First-principles data

| Crystal | Symmetry | Theory | Remark | Result |
|---|---|---|---|---|
| Mn5SnO12 (manganese tin oxide) | C2/m | r2SCAN+U+rVV10 | - | mean vibrational wavenumber of the Mn sublattice 332 cm⁻¹; mean vibrational wavenumber of the Sn sublattice 199 cm⁻¹; mean vibrational wavenumber of the O sublattice 491 cm⁻¹ |
| LiGaAs2O7 | C2 | DFT (r2SCAN) | - | calculated E_g (direct) 3.89 eV |
| Y2Ge2O7 | P43212 | DFT (r2SCAN) | signs depend on the cell's orientation | 41 component of the linear electro-optic tensor r -0.03 pm/V |
| ScBr3 (scandium bromide) | R-3 | r2SCAN+rVV10 | - | minimum scandium–bromine bond distance d_min 2.65 angstrom |